Computed values

At the GW (G0W0@PBE) level, B3N2Sb (P31m) shows a calculated band gap of 1.9 eV.
According to PBE+D3(BJ), SnSSe (Cm) (-1.6% biaxial strain in the (001) plane) has a lattice constant a of 12.79 Å, a lattice constant b of 7.386 Å, a lattice constant c of 6.011 Å, a density of 5.374 g/cm³, a mean distance to the nearest neighbour of 2.621 Å and a shortest distance from S to its first shell of neighbours of 2.582 Å.
At the DFT-LDA level, ordered Ge0.25Si0.75O2 (C2) (+1.2% (001) biaxial strain) shows a calculated smallest direct gap of 4.715 eV.
According to HSEsol, BaPbZrHfO6 (Pmm2) (same cell size and shape as BaPbZrTiO6) has a calculated band gap of 4.6 eV.
According to revTPSS, NaCrO2 (C2/m) (P = 12 GPa) has a largest spin moment on one atom of 2.672 μB.
According to DFT (PBEsol), Y2BiO2 (I4/mmm) (-0.75% biaxial strain in the (001) plane) has a volume of 19 Å³/atom.
According to r2SCAN meta-GGA, PbMg2SeTe2 (Imm2) (+2% axial strain in the [010] direction) has a volume of 35 Å³/atom.
At the MACE-MPA-0 (machine-learned potential) level, orthorhombic LaYO3 (initial space group Pna21) shows a volume of 16 Å³/atom.
At the PET-MAD-S 1.6 (machine-learned potential) level, Ta8C5 (R-3m) (remark: without LO-TO splitting) shows a highest zone-center phonon of 680 cm-1.
At the DFT (PBEsol) level, L10 NiFe (P4/mmm) (started as Cmmm) (remark: doubtful: it includes the strain energy of another functional's geometry) shows a formation energy of 0.0 eV/atom.
At the SevenNet-0 (machine-learned potential) level, ordered In0.75Ga0.25P (P-43m) (same cell size and shape as In3GaAs4) shows a bulk modulus of 33 GPa.
According to PBE+D3(BJ), CoS (P4/nmm) (same cell size and shape as FeS) has a magnetic moment of 0.2 μB/atom.